Simulation summary

According to DFT (PBE), Rb2MnCl4 (rubidium tetrachloromanganate(II)) (space group P21/m, No. 11) has a crystallographic density Dx of 2.53 g/cm^3, a ΔE vs. competing phases of -10 meV per atom and a cohesive energy (E_coh) of 3.25 eV per atom. Experimentally, Rb2MnCl4 (K2NiF4 type, I4/mmm) has a density of 2.96 g/cm³ (pycnometry).
According to DFT (r2SCAN), Hg (mercury) (space group Pm-3m, No. 221) has a formation energy of 0.00 eV per atom.
According to r²SCAN+U, CrCsF3 (space group P4/mmm, No. 123) has a crystallographic density Dx of 4.99 g/cm^3 and a ΔE vs. competing phases of 99 meV per atom.
According to DFT (r2SCAN), GeNiTi (space group Pnma, No. 62) has a bulk modulus of 172 GPa.
At the DFT (r2SCAN) level, BeNiZr (space group Pnma, No. 62) shows a bulk modulus of 141 GPa.
According to DFT (r2SCAN), PtBiSb (space group P213) has a crystallographic density Dx of 11.94 g/cm^3, a ΔE vs. competing phases of 12 meV per atom, a cohesive energy (E_coh) of 3.89 eV per atom and a density of states at the Fermi level of 0.18 per eV per atom.
At the DFT (r2SCAN) level, Li2GeO3 (lithium metagermanate) (space group Cc, No. 9) shows a formation energy of -2.10 eV per atom.
At the DFT (PBE) level, CaPt (space group Pm-3m, No. 221) shows a bulk modulus of 72 GPa.